Simulation summary

Within PBE, Al4P3As in Cm, no. 8 (-3.6% uniaxial strain along [010], other dimensions held) is found to have a hole effective mass (harmonic mean over directions) of 0.325 m_e, a strain energy of 13.66 meV/atom and a uniaxial stress σ (positive in tension) of -5.738 GPa.